Simulation summary

At the r2SCAN+rVV10 level, a single Cu adatom on 1L-WSe2 shows an adatom–Se bond length (shortest) at the most stable site of 2.36 angstrom, a vertical distance above the outermost atom of the clean surface, at the minimum-energy site of 1.34 angstrom, a Bader charge at the lowest-energy site of 0.23 e and an unsigned Hirshfeld spin moment of the adatom in its ground-state adsorption site of 0.40 Bohr magnetons.